DFT results

rev-vdW-DF2 run on cyclo[CH2CH2CH2CH2CHCH] adsorbate on C54-structured TiSi2(111) with Si termination finished: shortest C–Si bond length between adsorbate and surface = 1.95 Å, shortest C–Ti bond length between adsorbate and surface = 2.60 Å, shortest H–Ti bond length between adsorbate and surface = 2.10 Å, longest C–C bond in the adsorbed species = 1.54 Å
LDA run on parallel-stacked bilayer GaSe in the AbbA BccB configuration, sites lettered from the bottom, anions in capitals, in an applied vertical field D/ε0, positive upward, atoms held fixed, steps are vacuum above minus below, without the applied field's own drop (remark: not checked against measurements) finished: potential step at an applied field of 2 V/nm = 2670.2 mV
r²SCAN+rVV10 run on P42/nmc ZrO2 containing 6.25 cation% Sn and non-compensating O vacancies on 3.12% of the O sublattice, stress-free, one quasi-random Zr30Sn2O62 cell (remark: not checked against measurements) finished: BH = 182 GPa, Hill shear modulus, GH = 60 GPa
r²SCAN+rVV10 run on initially bare Cu(100), after adsorbing 11.8 O per nm², reaction O(g) → O(surface), 1.01 nm² cell (remark: this method missed its lab check; a rebuilt layer, which a real surface needn't reach) finished: mean differential reaction energy over the range from zero to this coverage = -4.56 eV
optB88-vdW//r²SCAN+rVV10 run on clean Ru(0001) surface, reaction C4H7O* + H2O → butanal + OH* at a full inhibitor layer of butanal (bound by butanal → C4H7O* + ½ H2; 3.8 per nm²), 1.57 nm² cell (remark: r2SCAN+rVV10 missed its lab check on layers' densities and losses) finished: ΔE‡ relative to the separated reactants = 0.21 eV, reaction energy before product desorption, relative to the separated reactants = -0.02 eV, energy of the separated products relative to the separated reactants = 0.58 eV, energy of desorption of the volatile product = 0.60 eV
ωB97M-V//r²SCAN+rVV10 run on 5-fold site of α-AlF3(01-12), reaction Al(SCH3)* + 2 F* → Al vacancy + AlF2(SCH3)(g) at a top Al atom (originally bonded to 5 F), 1.92 nm² cell (remark: not checked against measurements) finished: energy change on desorption of the etch product = 5.49 eV
r2SCAN run on beta-N4Si3, Hg atom occupying a Si lattice site, in its lowest form at each charge (remark: not checked against measurements) finished: double acceptor level (-/2-) above Ev = 1.15 eV, pressure coefficient of the (-1/-2) transition level relative to the valence band maximum = 11 meV/GPa, ∂(E_CBM − ε(-1/-2))/∂P = 3 meV/GPa
r²SCAN+rVV10 run on Ti-doped antipolar orthorhombic Pbca HfO2 with 6.25% of the cation sites occupied by Ti, clamped to the polar phase's (111) plane at +1% biaxial strain, in its own lowest orientation, one quasi-random Hf30Ti2O64 cell (remark: not checked against measurements) finished: pseudocubic short-axis length = 5.002 Å, second-longest pseudocubic lattice parameter = 5.054 Å, longest pseudocubic lattice constant = 5.233 Å
PBEsol run on tetragonal (P42/nmc) HfO2 with Sc on 12.5% of the cation sites and Ta on 12.5% of the cation sites, stress-free, one quasi-random Hf24Sc4Ta4O64 cell (remark: not checked against measurements; the tetragonal cell is distorted, and is tetragonal only on average) finished: pseudocubic short-axis length = 5.040 Å, second-longest pseudocubic lattice parameter = 5.043 Å, longest pseudocubic lattice constant = 5.184 Å
HSE06 on r²SCAN geometries run on amorphous In-Ga-Zn oxide (In:Ga:Zn = 1:2:1), O atom (bonded to 2 In and 1 Ga; 3.22 Å from the defect) at an O vacancy (charge 0; the missing O was bonded to 3 In; nearest metals In at 1.8 Å, In at 2.0 Å, In at 2.6 Å, Ga at 3.4 Å and Ga at 4.0 Å) (remark: such values missed their lab check; a learned potential made the glass; includes a lasting rearrangement of the glass) finished: ¹⁷O NMR quadrupolar coupling parameter C_Q = 5.48 MHz
rev-vdW-DF2 run on hydroxylated (101) face of α-cristobalite SiO2 with 4.9 OH nm⁻² present as single silanols, band of the antisymmetric Mo-Cl stretch of Cl bonded to Mo (one mode per cell) at the reacting site after the step O-MoCl4* + H2O → O-MoCl3(OH)* + HCl (earlier: MoCl5 binds at O-H and loses Cl as HCl), 1.6 nm² cell (remark: such values missed their lab check in r2SCAN+rVV10; the product may have lower forms; less sure, as it couples to atoms that were held) finished: band position (harmonic approximation) = 378 1/cm
r2SCAN run on W(110), with half a layer of O in threefold hollows (2×1), recoil ejection of O from the surface, kick along the outward normal to the O atom, which has 3 O-W bonds to the surface and is outermost, 1.13 nm² cell at 0 K finished: mean length of its O-W bonds to the surface (before the kick) = 2.05 Å, Bader partial charge on the recoil oxygen atom before it is kicked = -1.04 e, mean Bader charge on the bonded W neighbors before the kick = 0.51 e
LAK on r²SCAN geometries run on amorphous 3:1:1 indium-gallium-zinc oxide, In atom (bonded to 6 O; 3.50 Å from the defect) at an O vacancy (charge 0; the missing O was bonded to 3 In and 1 Ga; nearest metals Ga at 1.6 Å, In at 1.8 Å, In at 2.4 Å, In at 2.7 Å and In at 3.4 Å) (remark: such values missed their lab check, which had only other elements; a learned potential made the glass) finished: ¹¹⁵In nuclear quadrupole coupling constant (C_Q) = -248 MHz
r²SCAN+rVV10 run on clean α-MoO3(010), ligand transfer O* + SO2Cl2 → O-SO2Cl* + Cl*, which hands Cl to a top Mo atom (originally bonded to 6 O), 1.29 nm² cell (remark: the slab may be too thin) finished: zero-point correction to the activation barrier from the adsorbed state = -0.03 eV, zero-point energy correction to the transition-state energy, relative to the separated reactants = -0.01 eV, zero-point energy contribution to the adsorption energy prior to reaction = 0.02 eV, ZPE correction to the reaction energy (separated reactants → product) = 0.04 eV
optB88-vdW//rev-vdW-DF2 run on AlCl3* + CuCl* → AlCl4* + Cu* step on the (001) surface of θ-CuAl2 with Al termination (remark: this method puts whole depositions too far uphill; the surface itself rearranges) finished: energy change of the surface reaction, each species adsorbed on its own = 0.03 eV
HISS run on a Si vacancy near the interface of HfO2 on Si(001), 3.1 Å into the Si from interface 1, the upper (001) face of Si against HfO2, at a site bonded to 4 Si, Fermi level at the VBM of Si, against Si (remark: one site in one model; includes a wider rearrangement of the stack; not converged with the cell's size; not checked against measurements) finished: E_f (q = +2) = 1.75 eV